First-principles data

r2SCAN run on orthorhombic In3Te(001) slab (Pnma), 9.7 Å film (remark: doubtful: it includes the strain energy of another functional's geometry) finished: surface energy = 0.25 J/m²
PBEsol run on cubic BaNiSn(110) slab (P213), 9.7 Å film finished: surface energy = 0.78 J/m²
PET-OMat-S (machine-learned potential) run on TaW4 (I4/m), (100) surface, 7.1 Å film finished: surface energy = 3.44 J/m²
r2SCAN run on cubic PtAg3(311) slab (Pm-3m), 7.3 Å film finished: surface energy = 1.32 J/m²